DFT results

[HSE06 hybrid DFT] orthorhombic Nb3Co4Ge4 (space group Immm): energy of formation = -0.2 eV per atom
[SevenNet-l3i5 (machine-learned potential)] Pt4Ag5 (space group I4/mmm): energy of formation = 0.1 eV per atom
[SCAN+rVV10] monoclinic Mo2VS3Se3 (space group Cm) (remark: doubtful: it includes the strain energy of another functional's geometry): energy of formation = -0.9 eV per atom
[DFT-LDA] hexagonal Ti6CuGa2 (space group P-62m) (remark: doubtful: it includes the strain energy of another functional's geometry): energy of formation = -0.3 eV per atom
[DFT-LDA] orthorhombic Li8O2Br3Cl (space group Amm2): energy of formation = -2.0 eV per atom
[MACE-MPA-0 (machine-learned potential)] monoclinic BaSr2S3 (space group C2/c): energy of formation = -2.1 eV per atom
[HSE06 hybrid DFT] monoclinic Cd4MgS3Te2 (space group Cm): energy of formation = -0.8 eV per atom
[PET-OMat-S (machine-learned potential)] tetragonal MgSc2Sn2 (space group P4/mbm): energy of formation = -0.5 eV per atom
[SCAN] tetragonal Cs2InBr5 (space group P4/mmm) (remark: doubtful: it includes the strain energy of another functional's geometry): energy of formation = -1.7 eV per atom
[r2SCAN-L] trigonal La3Bi2Se (space group P-3m1) (remark: doubtful: it includes the strain energy of another functional's geometry): energy of formation = -1.5 eV per atom
[DFT (PBEsol)] tetragonal Cs2OsO2Cl4 (space group I4/mmm): energy of formation = -1.4 eV per atom
[vdW-DF2] tetragonal CuCd2InS4 (space group I-42m) (remark: doubtful: it includes the strain energy of another functional's geometry): energy of formation = -0.6 eV per atom
[WC] MgCdZnSe2S (space group C2) (remark: doubtful: it includes the strain energy of another functional's geometry): energy of formation = -0.9 eV per atom
[r2SCAN meta-GGA] Al3SbAs2 (space group Cmcm): energy of formation = -0.2 eV per atom
[rVV10] InSbS (space group C2/m): energy of formation = -0.4 eV per atom
[AM05] monoclinic Ga5N2Sb3 (space group Cm) (remark: doubtful: it includes the strain energy of another functional's geometry): energy of formation = 0.0 eV per atom
[DFT (PBEsol)] rhombohedral LiSc2BiO6 (space group R3): energy of formation = -2.4 eV per atom
[HSE06 hybrid DFT] Zr4Pt2Pd2AlGa3 (space group Imm2) (remark: doubtful: it includes the strain energy of another functional's geometry): energy of formation = -1.0 eV per atom
[PET-MAD-S 1.6 (machine-learned potential)] BaMo3Se3 (space group P63/m): energy of formation = -1.0 eV per atom
[HSE06 hybrid DFT] hexagonal LaPd2Ga (space group P63/mmc) (remark: doubtful: it includes the strain energy of another functional's geometry): energy of formation = -1.0 eV per atom
[HSE06 hybrid DFT] tetragonal LaTiGe (space group P4/nmm) (remark: doubtful: it includes the strain energy of another functional's geometry): energy of formation = -0.7 eV per atom
[SevenNet-0 (machine-learned potential)] BiSbO3 (space group P21): energy of formation = -1.3 eV per atom
[DFT-LDA] PdSnSe4 (space group P2/m), sheet, 1 layer (remark: doubtful: it includes the strain energy of another functional's geometry): energy of formation = -0.2 eV per atom
[DFT (PBEsol)] LiNbO3-type zinc metagermanate: energy of formation = -1.6 eV per atom
[DFT-LDA] IrNiSi (space group P4/nmm) (remark: doubtful: it includes the strain energy of another functional's geometry): energy of formation = -0.5 eV per atom
[r2SCAN+SOC] trigonal WCuAl (space group P3112) (remark: doubtful: it includes the strain energy of another functional's geometry): energy of formation = 0.2 eV per atom
[DFT-LDA] monoclinic CaZnAs (space group C2/m) (remark: doubtful: it includes the strain energy of another functional's geometry): energy of formation = -0.8 eV per atom
[r2SCAN+SOC] tetragonal Zn3Se2Te (space group I-4m2) (remark: doubtful: it includes the strain energy of another functional's geometry): energy of formation = -0.7 eV per atom
[r2SCAN+D3(BJ)] rhombohedral Te2As2Se (space group R-3m): energy of formation = 0.0 eV per atom
[DFT (PBEsol)] tetragonal Ca5Mg (space group P4/mmm): energy of formation = 0.0 eV per atom
[r2SCAN+rVV10] orthorhombic Ba4Ru3O10 (space group Cmce) (remark: doubtful: it includes the strain energy of another functional's geometry): energy of formation = -2.2 eV per atom
[OFR2] SrY2O4 (space group Fd-3m): energy of formation = -3.4 eV per atom